Calculated properties

crystal & symmetry & case & theory & result \\
\hline
NaAu3Zr2O6 (sodium gold zirconium oxide) & #12 & - & the study of doping limits (r2SCAN, against HSE06's band edges) & p-type doping limit above the VBM -0.39 eV; depth of the n-type pinning level below the bottom of the conduction band 2.09 eV \\
Ti3Cd2B4 & P-3m1 & (0001) surface & r2SCAN meta-GGA & work function 4.5 eV \\